First-principles data

| Compound | Space group | System | Method | Remark | Electron effective mass m* [m0] |
|---|---|---|---|---|---|
| TiSiO4 | R-3m | under 8 GPa pressure | GGA-PBE | - | 1.23 |
| ScNbO4 | Cmmm | (010) plane strained biaxially by -1.2% | GGA-PBE | - | 0.87 |
| CaSrO4 | C2/m | - | GGA-PBEsol | doubtful | 1.42 |
| HfSnO4 | Cmmm | - | TASK | - | 0.38 |
| rock-salt LiBr | - | under 0.5 GPa pressure | GGA-PBE | - | 0.34 |
| orthorhombic perovskite BaPbO3 | - | - | LDA | doubtful: the gap is so narrow that the bands may be inverted | 0.70 |
| In2GaAlO6 | R3 | - | LDA | - | 0.21 |
| Li2TiO3 | C2/c | (001) plane strained biaxially by -2.4% | optB88-vdW | - | 1.01 |
| calcite-type ScBO3 | R-3c | +1.2% shear deformation between [0001] and [1-100] | GGA-PBEsol | doubtful | 1.39 |
| InAlO3 | R32 | - | GGA-PBEsol | - | 0.26 |
| LiAuClI | Pmm2 | - | GGA-PBEsol | - | 0.27 |
| GeSiO4 | I41md | - | GGA-PBE | - | 0.32 |